Computed values

When Si-site Ta in Co1 Si2 in Fm-3m is calculated with DFT-PBEsol (remark: not checked against measurements), the defect formation energy relative to the lowest-energy Ta site at the Co-rich limit where a native defect becomes spontaneous is 0.11 eV, the defect formation energy relative to the lowest-energy Ta site at the Si-rich limit where a native defect becomes spontaneous is 0.53 eV and the relative formation energy of Ta (most stable site = 0) at chemical potentials midway between the two limits is 0.32 eV.

We ran RPBE on Si-site Ta in Co1 Si1 in P213 (remark: not checked against measurements) and found that its defect formation energy relative to the lowest-energy Ta site at the Co-rich limit where a native defect becomes spontaneous is 0.00 eV, its defect formation energy relative to the lowest-energy Ta site at the Si-rich limit where a native defect becomes spontaneous is 0.29 eV and its relative formation energy of Ta (most stable site = 0) at chemical potentials midway between the two limits is 0.00 eV.